Computed values

Q: What does DFT-r2SCAN give for the recoil ejection of WH from the surface of initially bare W(110), then modified (added H: 4.7 per nm²) (kick along the outward normal to the group WH as a whole with ligands that it shared with its neighbours, which has 10 W-W, 1 W-H and 2 H-W bonds to the surface and whose W lies 1.11 Å below the highest atom, 0.85 nm² cell at 0 K)?
A: The mean W-W anchoring bond length, pre-kick is 2.90 Å, the W–H bond length to the surface before the recoil is 2.01 Å, the mean hydrogen-tungsten bond length to the surface before the kick is 2.04 Å, the d(W-H) within the group, prior to the kick is 1.91 Å, the net Bader charge on the group before the kick is -0.22 e and the net Bader charge of the kicked tungsten atom prior to recoil is 0.22 e.